DFT results

NbW3Se6Te2 in P-6m2, uniaxial strain ε = +0.8% along [1-100]
functional: r²SCAN+D3(BJ)
V/N: 22 A^3/atom

Hf2CoAl3 in Cmmm
functional: DFT-LDA
formation enthalpy: -0.4 eV atom⁻¹